Simulation summary

* reactant complex of the gas-phase ligand exchange Sc(N(CH3)2)3 + SiH2Cl2 → Sc(N(CH3)2)2Cl + SiH2ClN(CH3)2, singlet: ωB97X-D3(BJ) Si–N distance (bond formed in the reaction) 1.84 Å, Si-N Mayer bond order (bond formed by the reaction) 0.81
* second intermediate minimum on the reaction profile for Si–N scission by H2PO4⁻ in the water-solvated silicon nitride model cluster Si(NH2)2(OH)-N(SiH3)2, 3 further explicit waters, etchant at 1 mol/L, associative path; at this point: adduct: B3LYP-D4/C-PCM Si–N distance to the leaving group 1.762 Å